Within DFT (r2SCAN), Mg4Pt2Ag (space group I4/mmm, No. 139) (remark: the crystal is unstable) is found to have a ΔE for loss of Mg(s) of -0.40 eV per Mg atom.